Calculations on an As substitutional on P (next to 3 Pd) in PdPtLa2P2 [P-6m2, hexagonal] (site fraction 1/8) with r2SCAN yield a substitution energy E_sub of 0.17 eV.